Simulation summary

Q: What does PBEsol with ACBN0's U's give for cubic CuInAl4S8 (space group F-43m)?
A: The mean U of the most electronegative anion's p shell by ACBN0 is 4.6 eV.

Task: estimate the PBEsol with ACBN0's U's result for alpha-TeO2 (space group P41212).
Answer: mean U of the most electronegative anion's p shell by ACBN0 7.2 eV

Task: estimate the PBEsol with ACBN0's U's result for trigonal YCuTe2 (space group P3m1).
Answer: mean U of the most electronegative anion's p shell by ACBN0 2.4 eV

Task: estimate the PBEsol with ACBN0's U's result for Mn4OF6 (space group P42/nmc).
Answer: mean U of the most electronegative anion's p shell by ACBN0 10.40 eV

Task: estimate the PBEsol with ACBN0's U's result for trigonal Cr2UO6 (space group P-31m).
Answer: mean U of the most electronegative anion's p shell by ACBN0 7.0 eV